Simulation summary

Si7C in Pmm2, No. 25, -2.4% axial strain in the [010] direction
functional: DFT (LDA)
cell volume per atom: 16.6 A^3/atom

Ta-Ti-W compound TaTi2W3 in P4/mmm, No. 123
functional: MACE-MPA-0 (machine-learned potential)
E_f: 0.03 eV/atom

barium rhodium niobium oxide (Ba2RhNbO6) in Fm-3m, No. 225
functional: PBE0-1/3
cell volume per atom: 13.0 A^3/atom

ordered W0.25Mo0.75S2 in P-6m2, No. 187, applied [1-100]–[0001] shear of +1.12%
functional: HISS
computed direct gap Eg,dir: 1.931 eV